First-principles data

| Formula | System | Functional | Remark | In 3d BE shift vs. mean In BE of the defect-free film [eV] |
|---|---|---|---|---|
| low-density a-InGaZnO4 (ρ = 5.24 g/cm³) | In atom (neighbours O at 2.16, 2.18, 2.19 and 2.33 Å; H at 1.73 Å; nearest metal In at 3.16 Å; 1.73 Å from the defect) at interstitial H (charge -1; as H on metal; nearest metals In at 1.7 Å, Ga at 3.1 Å, Ga at 3.5 Å, Zn at 3.7 Å and Ga at 3.7 Å) | r²SCAN ΔSCF | not checked against measurements; a learned potential made the glass; usually not the lowest form at this charge; without the cell's charged background, about 0.2 eV higher per unit of positive charge | 0.42 |